First-principles data

r2SCAN predicts that GaAuLa2 (No. 11) has a Ga 4s PDOS per atom integrated over occupied states of 1.3, a Ga 4s-band center vs. E_F (occupied states) of -5.79 eV, a Ga 4p PDOS per atom integrated over occupied states of 2.4 and a Ga 4p-band center vs. E_F (occupied states) of -1.24 eV.
r2SCAN gives NiTi3 (No. 63) a plasma frequency of 2.87 eV, a root-mean-square Fermi velocity of 2.44 ×10⁵ m/s, a ρλ of 15.8 ×10⁻¹⁶ Ω m², a min. plasma freq. of 2.34 eV, a max. plasma freq. of 3.11 eV and a figure of merit ρλ along the optimal transport axis of 13.1 ×10⁻¹⁶ Ω m².
r2SCAN predicts that Al2ZnMg3Y3 (No. 189) has an absorption cross section per unit volume of a small sphere in water from 400 to 700 nm of 19 μm²/μm³ and an absorption cross section per unit volume of a small sphere in water from 700 to 1350 nm of 4.9 μm²/μm³.
r2SCAN+U+rVV10 predicts that Mo2KO2Cl7 (No. 15) has a ΔE_f of -1.45 eV per atom.
r2SCAN gives WYB4 (No. 55) a ΔE(VB1–VB2) of 0.00 eV.
r2SCAN+rVV10 predicts that LaBa2S3 (No. 12) has a 5d-projected local density of states at the Fermi level per eV per barium atom of 0.48, a 5d-projected local density of states at the Fermi level per eV per lanthanum atom of 0.67, a 4f-projected local density of states at the Fermi level per eV per lanthanum atom of 0.11 and a 3p-projected local density of states at the Fermi level per eV per sulfur atom of 0.037.
r2SCAN gives YCuOS (Pmmn) a single-crystal elastic constant C44 of 2.1 GPa, a single-crystal elastic constant C55 of 44.9 GPa and a single-crystal elastic constant C66 of 46.3 GPa.
r2SCAN gives YCrIn5 (P4/mmm) a ⟨V_Bader⟩(Y) of 17.2 Å^3, a ⟨V_Bader⟩(Cr) of 15.3 Å^3 and a ⟨V_Bader⟩(In) of 27.0 Å^3.
r2SCAN gives CsTlPbF4 (I4mm) an EFG V_zz (Pb) of -9.75 ×10²¹ V/m² and an EFG asymmetry (Pb) of 0.00.
r2SCAN gives GaNi3Ca2 (No. 194) an imaginary part of the interband dielectric function at 0.5 eV of 69, an imaginary part of the interband dielectric function at 0.75 eV of 52, an imaginary part of the interband dielectric function at 1 eV of 40, an imaginary part of the interband dielectric function at 1.25 eV of 30, an imaginary part of the interband dielectric function at 1.5 eV of 23 and an imaginary part of the interband dielectric function at 2 eV of 15.
r2SCAN predicts that A-type Y2O3 (P-3m1) has a ΔE(VB1–VB2) of 0.42 eV.
r2SCAN predicts that Al3Au4Y (No. 123) has a resistivity–mean free path product along the worst axis of 14.8 ×10⁻¹⁶ Ω m².